RbFe4Sb12 [Im-3], double counting: fixed, bands: pbesol, kelvin: 600
functional: PBEsol+DMFT at 600 K with a fixed double counting, paramagnetic
charge gap of the paramagnetic DMFT solution: 0.0 eV
DMFT mass enhancement: 1.80
Sommerfeld constant per formula unit calculated within DMFT: 138.3 mJ/(mol K²)
largest screened local moment along one axis from paramagnetic DMFT: 0.89 μB
largest DMFT instantaneous on-site magnetic moment (z component): 1.83 μB